Simulation summary

| formula | space group | functional | hole-band spin splitting [meV] | spin-splitting parameter α of the valence band [eV Å] | SOC-induced conduction-band spin splitting [meV] | linear spin-splitting coefficient of the conduction band [eV Å] |
|---|---|---|---|---|---|---|
| C6H16Cl2N2 | P21/c | r2SCAN+SOC | 0.00 | 0.00 | 0.00 | 0.00 |